Calculated properties

[Stillinger-Weber (force field)] HgZn3TeSe3 (Pm): bulk elastic modulus = 66 GPa
[LAK] NaLi2O9 (Imm2): computed energy gap = 0.00 eV
[PBEsol+DMFT] Mn3Pt2 (P4/mmm) (remark: not the ground state): computed energy gap = 0.00 eV
[DFT-PBEsol] Cu2InAlSSe3 (P1): computed lowest direct band-gap energy E_dir = 0.384 eV
[revTPSS] TlGaTe2 (thallium gallium ditelluride) (P3m1) (remark: doubtful: it includes the strain energy of another functional's geometry): formation energy from the elements = -0.13 eV per atom
[DFT-r2SCAN] Pb3SnO (Pm-3m), on the lattice of Ca3SnO: computed energy gap = 0.00 eV
[DFT-PBEsol] CaPtIn5 (P4/mmm): volume per atom = 23.2 Å3/atom
[HSE06+BSE] RbKS (F-43m): binding energy of the lowest Q = 0 exciton = 0.695 eV, photon energy of the first optically allowed exciton resonance = 2.781 eV, refractive index n at 589 nm with electron-hole interaction = 2.194
[DFT (LDA)] AlB2P3 (P3m1), +0.75% axial strain in the [0001] direction: computed energy gap = 0.00 eV
[DFT-HSE06] InGa2As3 (C2/m), with the lattice vectors of InGa2P3: computed energy gap = 0.59 eV
[optB88-vdW] WRu3Si4 (R3): volume per atom = 13.8 Å3/atom
[DFT-r2SCAN] MgCdPb2P4 (I-4): formation energy from the elements = -0.11 eV per atom
[AM05] BaCd2O3 (Immm) (remark: without LO-TO splitting): highest optical phonon frequency at Γ = 402 cm^-1
[MACE-MPA-0 (machine-learned potential)] BTaO4 (F-43m): longitudinal wave speed cL in a polycrystal = 6.407 km s⁻¹, polycrystalline shear wave velocity = 2.832 km s⁻¹, θD from the mean sound velocity = 357.5 K
[SevenNet-0 (machine-learned potential)] PdIn (P6_3/mmc): softest optical mode frequency at q = 0 (negative if unstable) = 100.7 cm^-1
[DFT-r2SCAN] InAl3PAs3 (Pmm2), 4 GPa: static k value = 10.6